According to a dielectric-dependent hybrid + SOC, the β-Al1.25Ga0.75O3/β-Ga2O3 heterojunction, (010) orientation, at the in-plane lattice constant of β-Ga2O3 has a CBM of β-Ga2O3 relative to β-Al1.25Ga0.75O3 of -1.27 eV, a calculated bandgap of β-Al1.25Ga0.75O3 of 6.37 eV and a calculated bandgap of β-Ga2O3 of 5.04 eV. According to a dielectric-dependent hybrid + SOC, β-AlIn0.5Ga0.5O3/β-Al0.25In0.5Ga1.25O3 on β-Ga2O3(010) has a CBM of β-Al0.25In0.5Ga1.25O3 relative to β-AlIn0.5Ga0.5O3 of -0.362 eV, a calculated bandgap of β-AlIn0.5Ga0.5O3 of 5.14 eV and a calculated bandgap of β-Al0.25In0.5Ga1.25O3 of 4.58 eV. According to HSE06 + SOC, Si0.59375Ge0.40625/Si on Si(001) has a CBM of Si relative to Si0.59375Ge0.40625 of -0.137 eV, a VBM of Si0.59375Ge0.40625 relative to Si of 0.429 eV, a calculated bandgap of Si0.59375Ge0.40625 of 0.831 eV and a calculated bandgap of Si of 1.12 eV. At the HSE06 + SOC level, the ZnO/Mg0.375Cd0.1875Zn0.4375O heterojunction, (10−10) orientation, at the in-plane lattice constant of ZnO shows a CBM of Mg0.375Cd0.1875Zn0.4375O relative to ZnO of 0.0508 eV, a calculated bandgap of ZnO of 2.47 eV and a calculated bandgap of Mg0.375Cd0.1875Zn0.4375O of 2.71 eV. According to HSE06 + SOC, the GaP/GaAs0.625P0.375 heterojunction, (001) orientation, at the in-plane lattice constant of GaP has a CBM of GaAs0.625P0.375 relative to GaP of -0.0156 eV, a VBM of GaP relative to GaAs0.625P0.375 of -0.484 eV, a calculated bandgap of GaP of 2.22 eV and a calculated bandgap of GaAs0.625P0.375 of 1.72 eV. According to HSE06 + SOC, the In0.5Ga0.5P/In0.0625Ga0.9375As heterojunction, (001) orientation, at the in-plane lattice constant of In0.25Al0.75As has a CBM of In0.0625Ga0.9375As relative to In0.5Ga0.5P of -0.310 eV, a VBM of In0.5Ga0.5P relative to In0.0625Ga0.9375As of -0.423 eV, a calculated bandgap of In0.5Ga0.5P of 1.68 eV and a calculated bandgap of In0.0625Ga0.9375As of 0.945 eV. At the HSE06 + SOC level, the GaAs/MgS0.875Te0.125 heterojunction, (110) orientation, at the in-plane lattice constant of MgS (remark: this method failed a lab check: barrier for electrons) shows a CBM of MgS0.875Te0.125 relative to GaAs of 0.477 eV. At the HSE06 + SOC level, the In0.9375Al0.0625As0.9375Sb0.0625/In0.6875Ga0.3125As0.75Sb0.25 heterojunction, (001) orientation, at the in-plane lattice constant of GaSb shows a CBM of In0.6875Ga0.3125As0.75Sb0.25 relative to In0.9375Al0.0625As0.9375Sb0.0625 of 0.00427 eV, a VBM of In0.9375Al0.0625As0.9375Sb0.0625 relative to In0.6875Ga0.3125As0.75Sb0.25 of -0.204 eV, a calculated bandgap of In0.9375Al0.0625As0.9375Sb0.0625 of 0.298 eV and a calculated bandgap of In0.6875Ga0.3125As0.75Sb0.25 of 0.0984 eV. At the HSE06 + SOC level, Ge/Cd0.125Mg0.875S on Ge(110) (remark: this method failed a lab check: barrier for electrons) shows a CBM of Cd0.125Mg0.875S relative to Ge of 0.350 eV. At the HSE06 + SOC level, the AlAs0.0625Sb0.9375/In0.75Al0.25As heterojunction, (001) orientation, at the in-plane lattice constant of GaSb shows a CBM of In0.75Al0.25As relative to AlAs0.0625Sb0.9375 of -1.09 eV, a VBM of AlAs0.0625Sb0.9375 relative to In0.75Al0.25As of 0.221 eV, a calculated bandgap of AlAs0.0625Sb0.9375 of 1.50 eV and a calculated bandgap of In0.75Al0.25As of 0.631 eV. According to HSE06 + SOC, the In0.1875Al0.6875Ga0.125As/Al0.75Ga0.25As0.8125P0.1875 heterojunction, (001) orientation, at the in-plane lattice constant of GaAs has a CBM of Al0.75Ga0.25As0.8125P0.1875 relative to In0.1875Al0.6875Ga0.125As of -0.0764 eV, a VBM of In0.1875Al0.6875Ga0.125As relative to Al0.75Ga0.25As0.8125P0.1875 of 0.174 eV, a calculated bandgap of In0.1875Al0.6875Ga0.125As of 1.84 eV and a calculated bandgap of Al0.75Ga0.25As0.8125P0.1875 of 1.94 eV. At the HSE06 + SOC level, Hg0.375Mg0.625Te/Hg0.1875Cd0.8125S0.4375Te0.5625 on Hg0.3125Mg0.6875Te(001) shows a CBM of Hg0.1875Cd0.8125S0.4375Te0.5625 relative to Hg0.375Mg0.625Te of -0.508 eV, a VBM of Hg0.375Mg0.625Te relative to Hg0.1875Cd0.8125S0.4375Te0.5625 of -0.0722 eV, a calculated bandgap of Hg0.375Mg0.625Te of 1.45 eV and a calculated bandgap of Hg0.1875Cd0.8125S0.4375Te0.5625 of 0.874 eV.